* MgZnO2 (R-3m): hybrid DFT (HSE06) theoretical band-gap energy 4.44 eV [observed: Mg0.5Zn0.5O (alloy): band gap = 4.5 eV (film, metastable solid solution)]
* Sn7Ge3PbSi (P3m1): r2SCAN+SOC N(E) within ~0.4 eV of EF 0.072 states/eV per atom
* Rb2YSbTe4 (P2/m): PET-MAD-S 1.6 (machine-learned potential) E_form -1.16 eV per atom
* chalcopyrite beryllium silicon nitride, -0.75% equibiaxial strain in (100): hybrid DFT (HSE06) theoretical band-gap energy 4.82 eV
* Co4AlIn2Ge (Pmmm): DFT (PBEsol) N(E) within ~0.4 eV of EF 0.632 states/eV per atom, near-EF spin polarization 5.51 %, largest local magnetic moment (spin contribution) 0.626 μB
* W5Al (P4/mmm): PET-OMat-S (machine-learned potential) compression modulus 252 GPa
* NbMo4Si (Amm2): HISS theoretical band-gap energy 0.00 eV
* PbLu2O4 (Cmcm): r2SCAN+rVV10 E_form -3.07 eV per atom
* Mo6GeSi2 (P-62m): hybrid DFT (HSE06) theoretical band-gap energy 0.00 eV
* WNi3 (P6_3/mmc): hybrid DFT (HSE06) N(E) within ~0.2 eV of EF 0.523 states/eV per atom, Hill-averaged shear modulus GH 108.8 GPa, modulus of elasticity (Hill average) 286.7 GPa, elastic tensor component C11 434.6 GPa, elastic tensor component C12 209.5 GPa, elastic tensor component C13 146.3 GPa
* BiGaSeO6 (P312): r2SCAN+D3(BJ) orientationally averaged effective hole mass (harmonic average) 0.571 m₀
* MgHgBeS3 (Imm2), -1.5% equibiaxial strain in (001): DFT (PBEsol) theoretical minimum direct band gap 1.511 eV
* TiAuZn (P-3m1), same cell size and shape as TiRhZn: DFT (PBEsol) phonon-limited in-plane resistivity ρab at 300 K 36.73 μΩ·cm, c-axis electron-phonon resistivity at 300 K 12.06 μΩ·cm, EPC constant λ 0.341, electron MFP at 300 K 6.682 nm
* AlNbO4 (F-43m): hybrid DFT (HSE06) volume 23.4 Å3/atom
* Zn3PI3 (Pm): MS-PBEl (remark: doubtful: it includes the strain energy of another functional's geometry) E_form -0.42 eV per atom
* dicobalt nitride (Pnnm), +3.6% [001]/[100] shear strain: hybrid DFT (HSE06) (remark: without LO-TO splitting) highest Γ-point phonon frequency 649 cm-1